{"formula": "Sn2Ag2Sm", "sg": "P4/nmm, tetragonal", "xc": "a learned potential, which relaxed it where DFT didn't", "average atomic volume at the MLIP-relaxed geometry [Å^3/atom]": 23.27, "E_form (relaxed and evaluated with an ML potential) [eV/atom]": -0.389, "ML-potential energy above competing phases at the potential's own optimised structure [meV atom⁻¹]": 70}
{"formula": "NbNaSe2", "sg": "P63/mmc, hexagonal", "xc": "r2SCAN meta-GGA", "formation energy from the elements [eV/atom]": -1.18}
{"formula": "CsAs3F10", "sg": "P21, monoclinic", "xc": "r2SCAN meta-GGA", "total magnetic moment per atom [μ_B/atom]": 0.00}
{"formula": "CaCdGe", "sg": "P-62m", "xc": "r2SCAN meta-GGA", "density ρ [g/cm³]": 5.43, "E_compound − E_competing phases [meV atom⁻¹]": -62, "energy of cohesion [eV/atom]": 2.92, "DOS at the Fermi level [per eV per atom]": 0.04}
{"formula": "KAs3O4Cl2", "sg": "P1", "xc": "r2SCANh", "atomic volume [Å^3/atom]": 23.8}
{"formula": "TaKN2", "sg": "R-3m, rhombohedral", "xc": "DFT (PBE)", "total magnetic moment per atom [μ_B/atom]": 0.00}
{"formula": "FeCsSe2", "sg": "C2/c, monoclinic", "xc": "r2SCAN+rVV10", "maximum atomic magnetic moment μ_max [μ_B]": 2.70, "saturation magnetization [T]": 0.28}
{"formula": "LiB2H7", "sg": "I-4, tetragonal", "xc": "DFT (PBE)", "formation energy from the elements [eV/atom]": -0.20}
{"formula": "CrMoO4", "sg": "Cmmm", "xc": "r2SCAN+U", "density ρ [g/cm³]": 5.54, "E_compound − E_competing phases [meV atom⁻¹]": -13}
{"formula": "ordered Mg0.5Cd0.5SiP2", "sg": "Pc, monoclinic", "case": "gap: HSE06, wavelength: 589, thickness: 500", "xc": "r2SCAN with independent particles and HSE06's gap", "independent-particle electronic dielectric constant": 8.30}
{"formula": "Tl2PbTe2", "sg": "R-3m", "xc": "rev-vdW-DF2", "density ρ [g/cm³]": 8.07, "DOS at the Fermi level [per eV per atom]": 0.01}
{"formula": "NaAlH4", "sg": "I41/amd", "xc": "r2SCAN meta-GGA", "computed band gap [eV]": 4.55}
{"formula": "MoNi2Li3O6", "sg": "C2/m, monoclinic", "xc": "r2SCAN+U", "density ρ [g/cm³]": 4.98, "E_compound − E_competing phases [meV atom⁻¹]": 41}
{"formula": "LiK3SiS4", "sg": "C2, monoclinic", "xc": "DFT (PBE)", "density ρ [g/cm³]": 1.94, "E_compound − E_competing phases [meV atom⁻¹]": -30, "energy of cohesion [eV/atom]": 3.54}
{"formula": "hexagonal CsNiF3", "sg": "P63/mmc", "observed": "CsNiF3 (phase not stated): saturation moment per atom 0.12 μB (4.2 K, not the form ordering near 2.7 K)", "xc": "DFT (PBE)", "total magnetic moment per atom [μ_B/atom]": 0.40}
{"formula": "Rb2BeTiO4", "sg": "C2221", "xc": "r2SCAN meta-GGA", "atomic volume [Å^3/atom]": 15.3}
{"formula": "Li5CN3", "sg": "Cm", "xc": "r2SCAN meta-GGA", "density ρ [g/cm³]": 2.03, "energy of cohesion [eV/atom]": 3.90}
{"formula": "Pt4Hf3Sb4", "sg": "I-42m, tetragonal", "xc": "HSE06 hybrid DFT", "computed minimum direct band gap [eV]": 1.93}
{"formula": "CaGa2N2", "sg": "P63/mmc", "xc": "HSE06 hybrid DFT", "computed minimum direct band gap [eV]": 2.42}
{"formula": "InScCs2Se4", "sg": "Fddd, orthorhombic", "xc": "DFT (PBE)", "atomic volume [Å^3/atom]": 40.0}
{"formula": "FeNi3BeSi3", "sg": "R3", "xc": "DFT (PBE)", "total magnetic moment per atom [μ_B/atom]": 0.00}
{"formula": "MoAlBr8", "sg": "Cmcm, orthorhombic", "xc": "r2SCAN+U+rVV10", "remark": "the magnetic order is undecided", "maximum atomic magnetic moment μ_max [μ_B]": 1.07, "saturation magnetization [T]": 0.00, "energy advantage of parallel spin alignment over the best alternative arrangement [meV per magnetic atom]": -1}
{"formula": "Pt2Hf3Ge3", "sg": "Cmcm, orthorhombic", "xc": "r2SCAN meta-GGA", "atomic volume [Å^3/atom]": 17.4}
{"formula": "Ba4Cs2I9", "sg": "P-1, triclinic", "xc": "HSE06 hybrid DFT", "computed minimum direct band gap [eV]": 0.43}
{"formula": "PtCaLiSb", "sg": "F-43m, cubic", "xc": "DFT (PBE)", "density ρ [g/cm³]": 7.24, "energy of cohesion [eV/atom]": 3.48, "DOS at the Fermi level [per eV per atom]": 0.47}
{"formula": "CoS2O6", "sg": "R-3, rhombohedral", "xc": "r2SCAN+U", "density ρ [g/cm³]": 3.15}
{"formula": "KNaNi2F6", "sg": "Fm-3m", "xc": "DFT (PBE)", "formation energy from the elements [eV/atom]": -2.15}
{"formula": "CaCoN", "sg": "P42/mmc", "case": "transition: Néel", "xc": "r2SCAN linear response", "Weiss temperature from linear-response exchange parameters [K]": -733, "linear-response magnon bandwidth W [meV]": 523, "magnon velocity from linear response [km s⁻¹]": 183.7}
{"formula": "Zr5B4Cl", "sg": "P-3m1", "xc": "DFT (PBE)", "atomic volume [Å^3/atom]": 15.6}
{"formula": "KNiBr3", "sg": "P63/mmc", "case": "compare: mixture", "xc": "DFT-LDA", "V_0 (LDA) [Å^3/atom]": 24.43, "formation energy in the local density approximation [eV/atom]": -0.872, "maximum atomic moment m_max within the LDA [μ_B]": 1.18}
{"formula": "Co3InSnS2", "sg": "R-3m", "xc": "HSE06 hybrid DFT", "computed band gap [eV]": 0.72}
{"formula": "LiMgMnTe3", "sg": "Cm", "xc": "r2SCAN meta-GGA", "computed band gap [eV]": 0.00}